Calculated properties

Rh4GaAl3 [P4/mmm]; PET-MAD-S 1.6 (machine-learned potential); V/N 13.3 Å3/atom
TaNbS5 [C2]; PET-OMAD-S (machine-learned potential); enthalpy of formation -0.77 eV/atom
ordered Hf0.8Ti0.2C, (100)-oriented slab, ~7 Å thick ({310} of the parent cubic lattice), outermost C replaced by Ge; DFT-HSE06; near-Fermi-level density of states (DOS, window half-width ≈ 0.2 eV) 0.297 states/eV per atom
Sn2PtS2Se4 [Cm, No. 8]; MACE-MPA-0+D3(BJ) (machine-learned potential); compression modulus 41 GPa
ScZrRuCo [F-43m, No. 216]; r2SCAN+rVV10; near-Fermi-level density of states (DOS, window half-width ≈ 0.2 eV) 0.427 states/eV per atom; mean magnitude of the group velocity on the Fermi surface 3.566 10⁵ m/s
D019 Co3Pt [P63/mmc], (0001) surface, 8.2 Å film; DFT-r2SCAN; maximum atom-resolved spin moment 2.097 μ_B
CdSbO3 [R3, No. 146], In-on-Cd substitution (site 1 of 2), 1 of 8 replaced; DFT-HSE06; calculated largest spacing between adjacent energy levels near the Fermi level 1.799 eV; calculated occupied-unoccupied gap 0.000 eV
BaSiO3 [P212121], S substituting for O (site 2 of 3), 1 in 24; DFT-PBEsol; energy of substitution 2.94 eV
Pb5SSe2Te2 [C2/m], (010) surface, 8.8 Å film; DFT-PBEsol; surface formation energy 0.33 J/m2
La5Ga2 [Ibam], (100) surface, 7.9 Å film; DFT-PBEsol; near-Fermi-level density of states (DOS, window half-width ≈ 0.2 eV) 1.521 states/eV per atom
BaScAuSe3 [Cmcm], Sr substituting for Ba, 1 in 6; DD-RSH-CAM+SOC; calculated largest spacing between adjacent energy levels near the Fermi level 1.775 eV; calculated occupied-unoccupied gap 1.775 eV
Ti2VAu [P42/mmc, No. 131]; PBEsol+DMFT; highest long-lived on-site d-electron moment in the paramagnetic (PM) phase 0.563 μ_B; largest instantaneous d-electron local moment 2.064 μ_B
Pd4Ag3Ga [I4/mmm, No. 139], (100) surface plane, 4.2 Å thin film; DFT-HSE06 (remark: doubtful); electron work function 4.59 eV
Mg2Pd2Ag3Au9 [C2, No. 5]; DFT-r2SCAN; enthalpy of formation -0.25 eV/atom
ordered Mg1.5Zn1.5La [R3m, No. 160], neutral La on the Mg site (next to 4 La, 4 Mg and 6 Zn), 32-atom supercell; PBEsol+D3(BJ); near-Fermi-level density of states (DOS, window half-width ≈ 0.4 eV) 0.528 states/eV per atom
ZrPtSe4 [C2/m, No. 12]; PET-MAD-S 1.6+D3(BJ) (machine-learned potential) (remark: without LO-TO splitting); highest-frequency Γ mode without LO–TO splitting 250 cm^-1
VIn7Se8 [Pm, No. 6], middle impurity pair; r2SCAN+D3(BJ); shortest V–V distance 4.006 Å
ordered BiSbS1.5Te1.5 [Pm, No. 6]; r2SCAN+D3(BJ)+SOC; calculated band gap Eg 0.00 eV
ZrV4Mo [F-43m, No. 216], neutral missing Mo atom, pure-element reservoirs, 24-atom supercell; optB88-vdW (remark: doubtful: it includes the strain energy of another functional's geometry); ΔEf 4.57 eV
CaSn2Te3 [P-3m1, No. 164], (11-20) surface plane, 4.5 Å thin film; HISS; ionization energy 5.52 eV
β-MoGe2, (100) surface plane, 9.9 Å thin film; SevenNet-l3i5 (machine-learned potential); surface formation energy 1.41 J/m2
BaSn2Te3 [P-3m1]; DFT-r2SCAN; directionally averaged hole effective mass (harmonic mean) 0.166 m_e
monoclinic As2Te3, Ag-on-Te substitution (site 3 of 3), 1 of 18 replaced; r2SCAN+rVV10; calculated occupied-unoccupied gap 0.000 eV
PtPdAgAl [P4mm], neutral Pd-on-Ag antisite, 32-atom cell, from the pure elements; r2SCAN+SOC; ΔEf 0.02 eV
Cs3IrF6 [C2/m, No. 12], Ba-on-Cs substitution (6-fold site), 1 of 9 replaced; DFT-PBEsol; a 11.39 Å; b-axis lattice constant 6.385 Å; c 6.770 Å; ⟨dNN⟩ (dopant site, 6-fold coordination) 2.538 Å; relative change in volume per atom -1.093 %
Pt2NiCu9 [P-3m1, No. 164], (0001) surface plane, 18.8 Å thin film; DFT (LDA) (remark: doubtful: it includes the strain energy of another functional's geometry); surface formation energy 2.09 J/m2
Nb2Mo2S3Se5 [Cm], sheet, 1 layer; HSE06+D3(BJ); calculated band gap Eg 0.46 eV
arsenopyrite-type FeAsTe; DFT-r2SCAN; enthalpy of formation -0.14 eV/atom
wolframite-type InVO4 [P2/c], Mn substituting for V, 1 in 4; DFT-PBEsol; calculated largest spacing between adjacent energy levels near the Fermi level 0.793 eV; calculated occupied-unoccupied gap 0.026 eV
KTaO3 [R-3, No. 148], (11-20) surface plane, 10.9 Å thin film; HISS; calculated band gap Eg 6.80 eV; vs measured: bulk KTaO3 (perovskite, Pm-3m): band gap = 3.5 eV (approximate)
ordered Ag2HfS2Te0.5Se0.5 [Cm, No. 8]; DFT-HSE06; energy relative to the composition-weighted average of Ag2HfS2Se and Ag2HfS2Te in their C2/m forms 9.660 meV atom⁻¹
ordered MgSn0.5Ge1.5O3 [Cm, No. 8]; DFT-PBEsol; E_onset (α = 10 μm⁻¹) 2.460 eV; power reflection coefficient at 589 nm 24.11 %; refractive index at 589 nm 2.924; optical extinction coefficient at a wavelength of 589 nm 0.115; refractive index at 193 nm 1.782; optical extinction coefficient at a wavelength of 193 nm 1.223